Ca6N2AsP (Pmn21); GGA-PBE (remark: doubtful: it includes the strain energy of another functional's geometry); E_mix (ref. Ca3NAs and Ca3NP, both Pnma): 2.231 meV per atom